Simulation summary

crystal; system; theory; remark; result
CHOH* dissociation to HCO* + H* on Si-terminated IrSi(011) (cell axes ordered b < a < c); -; harmonic transition-state theory on optB88-vdW//rev-vdW-DF2; the same calculation in rev-vdW-DF2 missed its lab check on barriers; "log₁₀ of the forward rate constant kf (s⁻¹) at 200 °C 5.8; log₁₀ of the forward rate constant kf (s⁻¹) at 300 °C 6.9; log₁₀ of the forward rate constant kf (s⁻¹) at 400 °C 7.7; common logarithm of the rate constant of the back reaction in s⁻¹ per site, at 300 °C and unit coverages 0.4"
the reaction Ni(C2H5)Cl* + H* → NiCl* + C2H6* on Ni(111); -; harmonic transition-state theory on r2SCAN+rVV10//rev-vdW-DF2; "the same calculation in rev-vdW-DF2 missed its lab check on barriers; the saddle is only one stage's, and another may be higher; DFT didn't follow the whole path"; "base-10 logarithm of the per-site forward rate constant in s⁻¹ at 200 °C and unit coverages 6.9; base-10 logarithm of the per-site forward rate constant in s⁻¹ at 300 °C and unit coverages 8.1; base-10 logarithm of the per-site forward rate constant in s⁻¹ at 400 °C and unit coverages 8.9; common logarithm of the rate constant of the back reaction in s⁻¹ per site, at 300 °C and unit coverages 10.1"
the reaction CH2NC* → CH2* + CN* on Al/Rh-terminated RhAl(110); -; harmonic transition-state theory on rev-vdW-DF2; this method missed its lab check on barriers; "log₁₀ of the forward rate constant kf (s⁻¹) at 200 °C 6.7; log₁₀ of the forward rate constant kf (s⁻¹) at 300 °C 7.9; log₁₀ of the forward rate constant kf (s⁻¹) at 400 °C 8.7; common logarithm of the rate constant of the back reaction in s⁻¹ per site, at 300 °C and unit coverages 6.2"
reaction Ti(N(CH3)2)* + H* → Ti* + HN(CH3)2* on Al-terminated γ-TiAl(110); -; harmonic transition-state theory on RPBE//rev-vdW-DF2; "the saddle is only one stage's, and another may be higher; DFT didn't follow the whole path"; "base-10 logarithm of the per-site forward rate constant in s⁻¹ at 200 °C and unit coverages -0.6; base-10 logarithm of the per-site forward rate constant in s⁻¹ at 300 °C and unit coverages 1.9; base-10 logarithm of the per-site forward rate constant in s⁻¹ at 400 °C and unit coverages 3.6; common logarithm of the rate constant of the back reaction in s⁻¹ per site, at 300 °C and unit coverages 9.1"
dissociation of adsorbed CH3CH2CH2CH3 into adsorbed CH3CH2CH2CH2 and H on Rh(211); -; harmonic transition-state theory on rev-vdW-DF2; this method missed its lab check on barriers; "log₁₀ of the forward rate constant kf (s⁻¹) at 200 °C 7.9; log₁₀ of the forward rate constant kf (s⁻¹) at 300 °C 8.6; log₁₀ of the forward rate constant kf (s⁻¹) at 400 °C 9.1; common logarithm of the rate constant of the back reaction in s⁻¹ per site, at 300 °C and unit coverages 6.5; log₁₀ of the surface reaction probability per collision from the gas phase at 300 °C -1.1"
the reaction Al(CH3)(Cp)* → Al(CH3)* + (Cp)* on Al/Ni-terminated NiAl(110); -; harmonic transition-state theory on rev-vdW-DF2; "this method missed its lab check on barriers; the saddle is mainly another motion than the bond's breaking"; "log₁₀ of the forward rate constant kf (s⁻¹) at 200 °C 10.1; log₁₀ of the forward rate constant kf (s⁻¹) at 300 °C 10.4; log₁₀ of the forward rate constant kf (s⁻¹) at 400 °C 10.6; common logarithm of the rate constant of the back reaction in s⁻¹ per site, at 300 °C and unit coverages 9.4"
the reaction AlF* + H* → Al* + HF* on Mo(110); -; harmonic transition-state theory on optB88-vdW//rev-vdW-DF2; the same calculation in rev-vdW-DF2 missed its lab check on barriers; "base-10 logarithm of the per-site forward rate constant in s⁻¹ at 200 °C and unit coverages -13.0; base-10 logarithm of the per-site forward rate constant in s⁻¹ at 300 °C and unit coverages -8.2; base-10 logarithm of the per-site forward rate constant in s⁻¹ at 400 °C and unit coverages -4.9; common logarithm of the rate constant of the back reaction in s⁻¹ per site, at 300 °C and unit coverages 12.4"
reaction Ir(C2H4)(Cp)* → Ir(Cp)* + C2H4* on Al/Ir-terminated IrAl(110); -; harmonic transition-state theory on optB88-vdW//rev-vdW-DF2; the same calculation in rev-vdW-DF2 missed its lab check on barriers; "log₁₀ of the forward rate constant kf (s⁻¹) at 200 °C 2.1; log₁₀ of the forward rate constant kf (s⁻¹) at 300 °C 4.3; log₁₀ of the forward rate constant kf (s⁻¹) at 400 °C 5.8; common logarithm of the rate constant of the back reaction in s⁻¹ per site, at 300 °C and unit coverages -1.3"
the reaction Al(CH3)3F* + RuF4* → Al(CH3)2F* + Ru(CH3)F4* on Al-terminated RuAl(100); -; harmonic transition-state theory on rev-vdW-DF2; "this method missed its lab check on barriers; the barrier may be too low, as DFT didn't follow the whole path; only an estimate, as no saddle converged"; "base-10 logarithm of the per-site forward rate constant in s⁻¹ at 200 °C and unit coverages 1.6; base-10 logarithm of the per-site forward rate constant in s⁻¹ at 300 °C and unit coverages 3.7; base-10 logarithm of the per-site forward rate constant in s⁻¹ at 400 °C and unit coverages 5.1; common logarithm of the rate constant of the back reaction in s⁻¹ per site, at 300 °C and unit coverages 3.8"
reaction Ti(CH3CH(CH3)O)2(NH2)* → Ti(CH3CH(CH3)O)2(NH)* + H* on N/Ti-terminated TiN(100); -; harmonic transition-state theory on optB88-vdW//rev-vdW-DF2; the same calculation in rev-vdW-DF2 missed its lab check on barriers; "log₁₀ of the forward rate constant kf (s⁻¹) at 200 °C 4.5; log₁₀ of the forward rate constant kf (s⁻¹) at 300 °C 6.0; log₁₀ of the forward rate constant kf (s⁻¹) at 400 °C 7.1; common logarithm of the rate constant of the back reaction in s⁻¹ per site, at 300 °C and unit coverages 7.7"
conversion of adsorbed TiBr4 and adsorbed AlH2 into adsorbed AlH2Br and adsorbed TiBr3 on Al-terminated Al3Ti(110); -; harmonic transition-state theory on optB88-vdW//rev-vdW-DF2; "the same calculation in rev-vdW-DF2 missed its lab check on barriers; the program warned about an electronic state"; "base-10 logarithm of the per-site forward rate constant in s⁻¹ at 200 °C and unit coverages 10.5; base-10 logarithm of the per-site forward rate constant in s⁻¹ at 300 °C and unit coverages 10.9; base-10 logarithm of the per-site forward rate constant in s⁻¹ at 400 °C and unit coverages 11.1; common logarithm of the rate constant of the back reaction in s⁻¹ per site, at 300 °C and unit coverages 10.1"
the reaction SiCl2N(C(CH3)(NCH3))(CH3)* → Me-amd* + SiCl2* on Sc/Si-terminated ScSi(010) (axes c < a < b); Me-amd: N,N'-dimethylacetamidinate; harmonic transition-state theory on optB88-vdW//rev-vdW-DF2; "the same calculation in rev-vdW-DF2 missed its lab check on barriers; the program warned about an electronic state; further bonds break past the saddle"; "log₁₀ of the forward rate constant kf (s⁻¹) at 200 °C 11.0; log₁₀ of the forward rate constant kf (s⁻¹) at 300 °C 11.4; log₁₀ of the forward rate constant kf (s⁻¹) at 400 °C 11.6; common logarithm of the rate constant of the back reaction in s⁻¹ per site, at 300 °C and unit coverages 1.5"
elementary step O2* → 2O* on Ir(111) in the presence of 1.9 acac* per nm²; 1.61 nm² cell, acac: acetylacetonate; harmonic transition-state theory on r2SCAN+rVV10//rev-vdW-DF2; "the same calculation in rev-vdW-DF2 missed its lab check on clean surfaces' barriers; an adsorbed state may be short-lived; the barrier may be too high, as the path starts above the reactants' lowest state"; "log₁₀ of the forward rate constant kf (s⁻¹) at 200 °C 8.2; log₁₀ of the forward rate constant kf (s⁻¹) at 300 °C 9.1; log₁₀ of the forward rate constant kf (s⁻¹) at 400 °C 9.7"
dissociation of adsorbed H2O into OH* and H* on Si-terminated C54 TiSi2(111); -; harmonic transition-state theory on RPBE//rev-vdW-DF2; -; "log₁₀ of the forward rate constant kf (s⁻¹) at 200 °C 8.0; log₁₀ of the forward rate constant kf (s⁻¹) at 300 °C 8.7; log₁₀ of the forward rate constant kf (s⁻¹) at 400 °C 9.2; common logarithm of the rate constant of the back reaction in s⁻¹ per site, at 300 °C and unit coverages 3.5; log₁₀ of the surface reaction probability per collision from the gas phase at 300 °C -7.4"
reaction Sc(C2H5)Br2* + H* → ScBr2* + C2H6* on the Al/Sc-terminated Al3Sc(111) surface; -; harmonic transition-state theory on RPBE//rev-vdW-DF2; "the saddle is only one stage's, and another may be higher; DFT didn't follow the whole path"; "base-10 logarithm of the per-site forward rate constant in s⁻¹ at 200 °C and unit coverages 6.3; base-10 logarithm of the per-site forward rate constant in s⁻¹ at 300 °C and unit coverages 7.5; base-10 logarithm of the per-site forward rate constant in s⁻¹ at 400 °C and unit coverages 8.4; common logarithm of the rate constant of the back reaction in s⁻¹ per site, at 300 °C and unit coverages 4.6"
dissociation step *CH3C(CH2)(CH3)N → *CH3C(CH3)N + *CH2 on the (110) facet of W; -; harmonic transition-state theory on RPBE//rev-vdW-DF2; -; "log₁₀ of the forward rate constant kf (s⁻¹) at 200 °C 7.7; log₁₀ of the forward rate constant kf (s⁻¹) at 300 °C 8.7; log₁₀ of the forward rate constant kf (s⁻¹) at 400 °C 9.5; common logarithm of the rate constant of the back reaction in s⁻¹ per site, at 300 °C and unit coverages 3.7"
reaction Me-amd* → CH3CNCH3* + CH3N* on Ru/Si-terminated CsCl-type RuSi(110); Me-amd: N,N'-dimethylacetamidinate; harmonic transition-state theory on RPBE//rev-vdW-DF2; -; "log₁₀ of the forward rate constant kf (s⁻¹) at 200 °C -5.1; log₁₀ of the forward rate constant kf (s⁻¹) at 300 °C -2.0; log₁₀ of the forward rate constant kf (s⁻¹) at 400 °C 0.1; common logarithm of the rate constant of the back reaction in s⁻¹ per site, at 300 °C and unit coverages -2.4"
CH2* → CH* + H* on the Si-terminated tetragonal WSi2(112) surface; -; harmonic transition-state theory on rev-vdW-DF2; "this method missed its lab check on barriers; the surface itself rearranges"; "log₁₀ of the forward rate constant kf (s⁻¹) at 200 °C 6.6; log₁₀ of the forward rate constant kf (s⁻¹) at 300 °C 7.7; log₁₀ of the forward rate constant kf (s⁻¹) at 400 °C 8.5; common logarithm of the rate constant of the back reaction in s⁻¹ per site, at 300 °C and unit coverages 3.9"
the reaction chain-C6* → CCCC* + C2* on Ru(0001); chain-C6: a chain of bare carbon atoms; harmonic transition-state theory on rev-vdW-DF2; this method missed its lab check on barriers; "log₁₀ of the forward rate constant kf (s⁻¹) at 200 °C -1.2; log₁₀ of the forward rate constant kf (s⁻¹) at 300 °C 1.1; log₁₀ of the forward rate constant kf (s⁻¹) at 400 °C 2.8; common logarithm of the rate constant of the back reaction in s⁻¹ per site, at 300 °C and unit coverages 1.5"
reaction CH3NH* → CH3N* + H* on Si-terminated ZrSi2(021) (axes c < a < b); -; harmonic transition-state theory on optB88-vdW//rev-vdW-DF2; the same calculation in rev-vdW-DF2 missed its lab check on barriers; "log₁₀ of the forward rate constant kf (s⁻¹) at 200 °C 1.4; log₁₀ of the forward rate constant kf (s⁻¹) at 300 °C 3.5; log₁₀ of the forward rate constant kf (s⁻¹) at 400 °C 4.9; common logarithm of the rate constant of the back reaction in s⁻¹ per site, at 300 °C and unit coverages 0.9"
CH3N(CH2)CH2CH2N(CH3)CH3 ligand detachment from Co(CH3N(CH2)CH2CH2N(CH3)CH3)Cl2* to give CoCl2* and CH3N(CH2)CH2CH2N(CH3)CH3* on the Al/Co termination of CoAl(110); -; harmonic transition-state theory on rev-vdW-DF2; "this method missed its lab check on barriers; the barrier may be too low, as DFT didn't follow the whole path"; "log₁₀ of the forward rate constant kf (s⁻¹) at 200 °C 5.6; log₁₀ of the forward rate constant kf (s⁻¹) at 300 °C 6.9; log₁₀ of the forward rate constant kf (s⁻¹) at 400 °C 7.9; common logarithm of the rate constant of the back reaction in s⁻¹ per site, at 300 °C and unit coverages 4.3"
splitting of surface-bound Mo(NH)Br4 into surface-bound Mo(NH)Br3 and one bromine adatom on the (001) face of beta-Mo2N terminated by molybdenum and nitrogen; -; harmonic transition-state theory on optB88-vdW//rev-vdW-DF2; the same calculation in rev-vdW-DF2 missed its lab check on barriers; "log₁₀ of the forward rate constant kf (s⁻¹) at 200 °C 10.0; log₁₀ of the forward rate constant kf (s⁻¹) at 300 °C 10.5; log₁₀ of the forward rate constant kf (s⁻¹) at 400 °C 10.8"
cyclo[CH(SiH3)CHCHCHCH]* + * → cyclo[CH(SiH2)CHCHCHCH]* + H* on CoSi(100) (Co/Si-terminated); -; harmonic transition-state theory on r2SCAN+rVV10//rev-vdW-DF2; "the same calculation in rev-vdW-DF2 missed its lab check on barriers; the barrier may be too low, as DFT didn't follow the whole path; it probably has a faster way to split; the slab's lower magnetic state isn't used"; "log₁₀ of the forward rate constant kf (s⁻¹) at 200 °C 11.9; log₁₀ of the forward rate constant kf (s⁻¹) at 300 °C 12.2; log₁₀ of the forward rate constant kf (s⁻¹) at 400 °C 12.4; common logarithm of the rate constant of the back reaction in s⁻¹ per site, at 300 °C and unit coverages 6.1; log₁₀ of the surface reaction probability per collision from the gas phase at 300 °C 0.0"
surface reaction Ni(CO)3(a) → Ni(CO)2(a) + CO(a) over Ni-terminated Ni2Si(100) (δ phase, axes b < a < c); -; harmonic transition-state theory on optB88-vdW//rev-vdW-DF2; the same calculation in rev-vdW-DF2 missed its lab check on barriers; "log₁₀ of the forward rate constant kf (s⁻¹) at 200 °C 9.6; log₁₀ of the forward rate constant kf (s⁻¹) at 300 °C 10.2; log₁₀ of the forward rate constant kf (s⁻¹) at 400 °C 10.7; common logarithm of the rate constant of the back reaction in s⁻¹ per site, at 300 °C and unit coverages 8.4"
dissociation of adsorbed SiHCl3 into SiCl3* and H* on Si-terminated CoSi2(111); -; harmonic transition-state theory on RPBE//rev-vdW-DF2; the reactant is unbound in this method, so this means little; "log₁₀ of the forward rate constant kf (s⁻¹) at 200 °C 5.4; log₁₀ of the forward rate constant kf (s⁻¹) at 300 °C 6.6; log₁₀ of the forward rate constant kf (s⁻¹) at 400 °C 7.5"
the reaction CH2NH* → CHNH* + H* on Al-terminated Al3Ta(110); -; harmonic transition-state theory on rev-vdW-DF2; this method missed its lab check on barriers; "log₁₀ of the forward rate constant kf (s⁻¹) at 200 °C 3.7; log₁₀ of the forward rate constant kf (s⁻¹) at 300 °C 5.4; log₁₀ of the forward rate constant kf (s⁻¹) at 400 °C 6.6; log₁₀ of the surface reaction probability per collision from the gas phase at 300 °C -0.1"
dissociation of adsorbed SiH2Cl into SiH2* and Cl* on Si-terminated Mo3Si(110); -; harmonic transition-state theory on optB88-vdW//rev-vdW-DF2; the same calculation in rev-vdW-DF2 missed its lab check on barriers; "log₁₀ of the forward rate constant kf (s⁻¹) at 200 °C 10.8; log₁₀ of the forward rate constant kf (s⁻¹) at 300 °C 11.0; log₁₀ of the forward rate constant kf (s⁻¹) at 400 °C 11.2; common logarithm of the rate constant of the back reaction in s⁻¹ per site, at 300 °C and unit coverages 10.6"
the reaction Co(acac)2* + O* → Co(CH3C(O)CHC(CH2)O)(acac)* + OH* on Co(0001); acac: acetylacetonate; harmonic transition-state theory on optB88-vdW//rev-vdW-DF2; "the same calculation in rev-vdW-DF2 missed its lab check on barriers; the barrier may be too low, as DFT didn't follow the whole path"; "base-10 logarithm of the per-site forward rate constant in s⁻¹ at 200 °C and unit coverages 4.9; base-10 logarithm of the per-site forward rate constant in s⁻¹ at 300 °C and unit coverages 6.2; base-10 logarithm of the per-site forward rate constant in s⁻¹ at 400 °C and unit coverages 7.1; common logarithm of the rate constant of the back reaction in s⁻¹ per site, at 300 °C and unit coverages 6.0"
CH2NH2* dissociation to CH2NH* + H* on Si-terminated PtSi(011) (cell axes ordered b < a < c); -; harmonic transition-state theory on optB88-vdW//rev-vdW-DF2; the same calculation in rev-vdW-DF2 missed its lab check on barriers; "log₁₀ of the forward rate constant kf (s⁻¹) at 200 °C 4.4; log₁₀ of the forward rate constant kf (s⁻¹) at 300 °C 5.9; log₁₀ of the forward rate constant kf (s⁻¹) at 400 °C 6.9; common logarithm of the rate constant of the back reaction in s⁻¹ per site, at 300 °C and unit coverages 0.1"
elementary step CH3N* → CH3* + N* on Si-terminated MoSi2(10-11) (hexagonal phase); -; harmonic transition-state theory on r2SCAN+rVV10//rev-vdW-DF2; the same calculation in rev-vdW-DF2 missed its lab check on barriers; "log₁₀ of the forward rate constant kf (s⁻¹) at 200 °C -10.2; log₁₀ of the forward rate constant kf (s⁻¹) at 300 °C -6.0; log₁₀ of the forward rate constant kf (s⁻¹) at 400 °C -3.0; common logarithm of the rate constant of the back reaction in s⁻¹ per site, at 300 °C and unit coverages -6.4"
surface reaction SiCl3CH2CHCH2* → SiCl2CH2CHCH2* + Cl* on the Si-terminated MnP-type RhSi(011) surface (axes b < a < c); -; harmonic transition-state theory on rev-vdW-DF2; this method missed its lab check on barriers; "log₁₀ of the forward rate constant kf (s⁻¹) at 200 °C 3.0; log₁₀ of the forward rate constant kf (s⁻¹) at 300 °C 4.7; log₁₀ of the forward rate constant kf (s⁻¹) at 400 °C 6.0; common logarithm of the rate constant of the back reaction in s⁻¹ per site, at 300 °C and unit coverages -6.8; log₁₀ of the surface reaction probability per collision from the gas phase at 300 °C -5.3"
decomposition of chemisorbed or physisorbed PF3 to surface-bound PF2 and F on Ni/Si-terminated NiSi(111); -; harmonic transition-state theory on rev-vdW-DF2; this method missed its lab check on barriers; "log₁₀ of the forward rate constant kf (s⁻¹) at 200 °C 5.7; log₁₀ of the forward rate constant kf (s⁻¹) at 300 °C 6.9; log₁₀ of the forward rate constant kf (s⁻¹) at 400 °C 7.8; common logarithm of the rate constant of the back reaction in s⁻¹ per site, at 300 °C and unit coverages -2.9; log₁₀ of the surface reaction probability per collision from the gas phase at 300 °C -2.9"